DFT results

VO (space group Cmcm) by r2SCAN+U → density 5.56 g/cm³, energy above competing phases 36 meV/atom; vs lab value: VO (rock-salt, Fm-3m): density 5.758 g/cm³ (287 K)
PtLiGe (space group P4/nmm, No. 129) by DFT-r2SCAN → density 8.73 g/cm³, states at Fermi level 0.423 per eV per atom